HSE run on w-AlN, pair made of substitutional boron on the aluminum site and substitutional zirconium on the aluminum site, global-minimum configuration found for each charge state (remark: it may have changed its form; not checked against measurements) finished: formation enthalpy change of the defect in charge state -1 with -2% equibiaxial strain in the (001) plane, Fermi energy at the valence-band edge = 384 meV
HSE run on HfZrO4 [Pc, No. 7], pair made of substitutional fluorine on the oxygen site and substitutional lanthanum on the hafnium site, chemically ordered alloy, most stable configuration at every charge state (remark: the supercell may bias an open shell's anisotropy; a charge isn't stable at this strain; not checked against measurements) finished: formation enthalpy change of the defect in charge state -1 with -2% equibiaxial strain in the (001) plane, Fermi energy at the valence-band edge = 520 meV, change in defect formation energy at +1% strain under uniaxial stress along [100], charge state -1, Fermi level at the VBM = -41 meV
HSE run on rhombohedral LaAlO3 [R-3c, No. 167], substitutional bismuth on the aluminum site, global-minimum configuration found for each charge state (remark: rough, as the host's stress is far from linear; it may have changed its form; not checked against measurements) finished: ΔE_form (-2% biaxial strain, (001) plane, q = 0) = 1113 meV, ΔEf (q = 0) at +1% strain under uniaxial stress along [100] = -138 meV
HSE run on wurtzite ZnO [P63mc], Ag on Zn's site next to Ga on Zn's site, in its lowest form at each charge (remark: it may have changed its form; not checked against measurements) finished: formation enthalpy change of the defect in charge state +1 with -2% equibiaxial strain in the (001) plane, Fermi energy at the valence-band edge = 132 meV
HSE run on monoclinic ZrO2 [P21/c], Nb on Zr's site next to Sr on Zr's site, in its lowest form at each charge (remark: it may have changed its form; not checked against measurements) finished: formation enthalpy change of the defect in charge state -1 with -2% equibiaxial strain in the (001) plane, Fermi energy at the valence-band edge = 334 meV